Computed values

With r²SCAN + Landauer transport, we obtain for the B1-TiN(111)/fcc-Ir(111) interface with N-terminated TiN (bottom-up sequence, lattice matching 13:16 (surface cells), largest strain 0.4%, in-plane rotation of close-packed rows 14° per successive crystal) (remark: this method missed its lab check on sharp joins of pure metals; an idealized interface) a specific resistance of 1.65 fΩ m², a mean electron reflection probability (incident from the lower TiN) of 67.0 %, a mean electron reflection probability (incident from the upper Ir) of 76.8 % and a Landauer conductance per area of 0.4367 ×10¹⁵ S/m². Calculations on the Σ37 (743)[-111] symmetric tilt grain boundary in CsCl-type IrAl with PBEsol + SOC + Landauer transport (remark: the same calculation in r2SCAN missed its lab check on pure metals' clean boundaries; may depend on the cell's size) yield a specific resistance of 7.38 fΩ m², a mean electron reflection probability of 69.4 % and a Landauer conductance per area of 0.09410 ×10¹⁵ S/m². With r²SCAN + Landauer transport, we obtain for a symmetric Σ13(510) grain boundary in FCC Al with tilt axis [001] (remark: this method missed its lab check) a specific resistance of 0.302 fΩ m², a mean electron reflection probability of 30.6 % and a Landauer conductance per area of 1.013 ×10¹⁵ S/m². With PBEsol + Landauer transport, we obtain for the Σ31 (651)[-111] symmetric tilt grain boundary in fcc Cu (remark: the same calculation in r2SCAN missed its lab check) a specific resistance of 0.0928 fΩ m², a mean electron reflection probability of 9.78 % and a Landauer conductance per area of 1.053 ×10¹⁵ S/m². Calculations on the extrinsic stacking fault on (1 1 1) with displacement vector 1/6[1 1 -2] on each of two planes in fcc Ir with r²SCAN + Landauer transport (remark: this method missed its lab check) yield a specific resistance of 0.107 fΩ m², a mean electron reflection probability of 16.9 % and a Landauer conductance per area of 1.577 ×10¹⁵ S/m². Calculations on Mo substituting for Si at the asymmetric 60° grain boundary (-9 3 4)/(-5 -1 20) in C11b MoSi2 (lowest arrangement found, 1.66 antisite atoms per nm²) with PBEsol + Landauer transport (remark: the same calculation in r2SCAN missed its lab check on pure metals' clean boundaries; a lower structure may exist; sensitive to the cell, as the crystal has few channels) yield a specific resistance of 16.3 fΩ m², a mean electron reflection probability (incident from the (-9 3 4) grain) of 66.7 %, a mean electron reflection probability (incident from the (-5 -1 20) grain) of 72.7 % and a Landauer conductance per area of 0.04289 ×10¹⁵ S/m². Calculations on the C54 TiSi$_2$ (110) twin boundary (in the a<b<c setting) with PBEsol + Landauer transport (remark: the same calculation in r2SCAN missed its lab check on pure metals' clean boundaries; a lower structure may exist) yield a specific resistance of 1.80 fΩ m², a mean electron reflection probability of 54.0 % and a Landauer conductance per area of 0.3008 ×10¹⁵ S/m². Calculations on the bcc W(110) / 4 atomic planes of hcp Ti(0001) / bcc W(110) junction (listed from the bottom up, matched at 15:14:15 surface cells, strained by up to 1.3%, close-packed rows parallel) with r²SCAN + Landauer transport (remark: this method missed its lab check on sharp joins of pure metals; an idealized interface) yield a specific resistance of 3.50 fΩ m², a mean electron reflection probability of 73.9 % and a Landauer conductance per area of 0.2110 ×10¹⁵ S/m².